Pr2TiO5 (praseodymium titanium oxide) (space group Pnma, No. 62), (1 1 0) facet, top layer a half-occupied layer of O, then Pr, Pr, Ti, 3 O, 3 O, Ti, Pr, Pr, 4 O and Pr by r2SCAN (remark: 4f levels left out) -> computed gap at face 3.87 eV
SrInAsO(11-20) surface (space group P63mc, No. 186), top layer SrInAsO, then SrInAsO by r2SCAN -> computed gap at face 1.41 eV
barite-type BaSeO4(0 0 1) surface, top layer O, then O and Ba by r2SCAN -> computed gap at face 4.62 eV
CrN2 (chromium nitride) (space group P63/mmc, No. 194), (10-10) facet, top layer Cr, then 4 N by r2SCAN -> computed gap at face 0.00 eV
Al2AsP(1 1 2) surface (space group P-4m2, No. 115), top layer Al2AsP, then Al2AsP by r2SCAN -> computed gap at face 1.42 eV
Ba2YTaO6 (space group Fm-3m), (111) surface, ending in half a plane of Y over BaO3 by r2SCAN -> computed gap at face 2.02 eV
Na6CoSe4 (sodium cobalt selenide) (space group P63mc, No. 186), (10-10) facet, top layer Na, then 2 Na by r2SCAN -> computed gap at face 1.64 eV
MgFe(CO3)2 (space group P-1), (011) surface, ending in 2 O over MgFeC2O2 by r2SCAN+U -> computed gap at face 3.35 eV
ZrP2S8(0 0 1) surface (space group P-4n2, No. 118), top layer S, then a half-occupied layer of S, P and S by r2SCAN+rVV10 -> computed gap at face 1.60 eV
BaCa2P2 (space group P-3m1), (0001) surface, ending in Ca over P by r2SCAN+rVV10 -> computed gap at face 1.76 eV
BaAuSbTe3 (space group P21/m), (10-1) surface, ending in Ba over Te by r2SCAN+rVV10 -> computed gap at face 0.47 eV
marcasite-type RuTe2(1 0 1) surface (space group Pnnm, No. 58), top layer Te, then Ru by r2SCAN -> computed gap at face 0.52 eV
ScVO2(SeO3)2(0 1 0) surface (space group P21/c, No. 14), top layer O, then Sc by r2SCAN -> computed gap at face 2.56 eV
Cr2SiO4(0 1 0) surface (space group Fddd, No. 70), top layer CrO2, then Si by r2SCAN+U -> computed gap at face 1.75 eV
NbCl4 (niobium chloride) (space group C2/m, No. 12), (1 0 0) facet, top layer Cl, then Cl and 2 Cl by r2SCAN+rVV10 -> computed gap at face 1.23 eV
C14H30CoN2O16(1 0 0) surface (space group P-1, No. 2), top layer O, then O and CH4O by r2SCAN+U+rVV10 -> computed gap at face 3.15 eV